Simulation summary

| Crystal | Symmetry | Case | Theory | Remark | Maximum distance from O to its first-shell neighbors [angstrom] |
|---|---|---|---|---|---|
| cristobalite-type BPO4 | I-4, tetragonal | (001) biaxial strain, ε = +0.5% | r2SCAN | doubtful | 1.527 |